Calculated properties

| compound | space group | system | method | remark | result |
|---|---|---|---|---|---|
| Ti$_2$Zr$_2$GeSi | P4mm, #99 | - | LAK | doubtful: the average over energy may be far from the value at the Fermi level itself, and can even change the other way | average DOS within approximately ±0.2 eV of the Fermi level 0.764 states/eV per atom |
| Y$_2$PTe | R$\bar{3}$m, #166 | - | SCAN | - | average DOS within approximately ±0.2 eV of the Fermi level 0.364 states/eV per atom; Fermi-surface average of v$_F$ 6.064 10⁵ m/s |
| Pt$_5$Au | P4/mmm, #123 | +1.2% biaxial strain in the (001) plane | BEEF-vdW | - | average DOS within approximately ±0.2 eV of the Fermi level 1.562 states/eV per atom; E$_{strain}$ 1.933 meV atom⁻¹; mean biaxial stress (tension positive) 1.538 GPa |
| MgNiO$_2$ | P4/mmm, #123 | - | BLYP | - | average DOS within approximately ±0.2 eV of the Fermi level 0.389 states/eV per atom; Fermi-surface average of v$_F$ 2.612 10⁵ m/s; spin polarization near E$_F$ -18.19 %; maximum atom-resolved spin moment 1.403 μ_B |
| Ta$_2$V$_2$C$_3$ | R3m, #160 | - | optPBE-vdW | - | average DOS within approximately ±0.2 eV of the Fermi level 0.534 states/eV per atom |
| ordered Sn$_{0.4}$Si$_{0.6}$ | Imm2, #44 | at 1.5 GPa | PBEsol | - | average DOS within approximately ±0.2 eV of the Fermi level 0.080 states/eV per atom |
| TaAs2 | P4/nmm | - | WC | - | average DOS within approximately ±0.2 eV of the Fermi level 0.353 states/eV per atom |
| TiMoS$_4$ | R3m, #160 | - | LDA | - | average DOS within approximately ±0.2 eV of the Fermi level 0.297 states/eV per atom |
| TiPtSi | P6$_3$mc, #186 | - | HSEsol | - | average DOS within approximately ±0.2 eV of the Fermi level 0.245 states/eV per atom |
| Co$_4$Ni | Immm, #71 | - | LDA+SOC | - | average DOS within approximately ±0.2 eV of the Fermi level 1.195 states/eV per atom; maximum atom-resolved spin moment 1.597 μ_B; max. abs. orbital moment on a single atom 0.070 μ_B |
| ScTiNi4 | F-43m | - | MS1 | - | average DOS within approximately ±0.2 eV of the Fermi level 0.756 states/eV per atom |
| VMo$_2$NbC$_4$ | Cmmm, #65 | - | HSE12s | - | average DOS within approximately ±0.2 eV of the Fermi level 0.407 states/eV per atom |
| V$_3$Mo$_2$ | R$\bar{3}$m, #166 | -2.25% uniaxial strain along [0001] | LDA | - | average DOS within approximately ±0.2 eV of the Fermi level 0.855 states/eV per atom; E$_{strain}$ 2.907 meV atom⁻¹; uniaxial stress (tension positive) -2.567 GPa |
| LaNiAl$_4$Ge$_2$ | R$\bar{3}$m, #166 | +2% biaxial strain in the (0001) plane | v2-sregTM | - | average DOS within approximately ±0.2 eV of the Fermi level 0.240 states/eV per atom |
| FeSi | Pm-3m | -1% biaxial strain in the (110) plane | TPSS | doubtful: the average over energy may be far from the value at the Fermi level itself, and can even change the other way | average DOS within approximately ±0.2 eV of the Fermi level 0.297 states/eV per atom |
| Mn$_3$Al | Fm$\bar{3}$m, #225 | - | LDA | not the ground state | average DOS within approximately ±0.2 eV of the Fermi level 1.735 states/eV per atom; Fermi-surface average of v$_F$ 1.369 10⁵ m/s; spin polarization near E$_F$ 21.41 %; maximum atom-resolved spin moment 1.108 μ_B |